Simulation summary

Task: estimate the DD-RSH-CAM result for In on Sb's site in rhombohedral Sb2Te3 (R-3m).
Answer: d_min(In–Te), q = 0 2.96 Å and off-center displacement of In (charge state 0) 0.03 Å

Q: What does r2SCAN+rVV10 give for In_Mo in α-molybdenum(IV) telluride (remark: this charge state isn't settled)?
A: The d_min(In–Te), q = +2 is 2.83 Å, the off-center displacement of In (charge state +2) is 0.23 Å, the d_min(In–Te), q = 0 is 2.82 Å, the off-center displacement of In (charge state 0) is 0.26 Å, the d_min(In–Te), q = -1 is 2.85 Å and the off-center displacement of In (charge state -1) is 0.11 Å.